Simulation summary

Formula; Case; Theory; Remark; dTS(C-F), breaking bond [Å]; Magnitude of the imaginary vibrational wavenumber at the saddle point, slab kept rigid [cm^-1]; q_ads(TS), net Bader charge [e]; ΔZPE‡ (forward) [eV]
CF dissociation (CF* → C* + F*) on Ru(0001) with atomic carbon preadsorbed at 3.9 nm⁻²; simulation cell of 1.02 nm² in the surface plane; rev-vdW-DF2; "the layer rearranges into a higher form than its reference, and a lower one may exist; the search may have missed a lower arrangement of the layer"; 1.87; 221; -0.85; -0.04